Simulation summary

We ran r2SCAN+rVV10 on a rearranged form of fluorinated α-Al2O3(1-102), with terminal F and bridging F, after adsorbing 6.6 HF per nm² (1.22 nm² cell) (remark: a rebuilt layer, which a real surface needn't reach; from a provisional projection) and found that its bond-averaged ICOHP before surface treatment for the surviving backbonds to F and O of a surface Al atom to which the treatment attaches 1 new F is -5.75 eV and its average ICOHP of intact back bonds to F and O after modification, for surface Al bonded to 1 added F is -5.09 eV.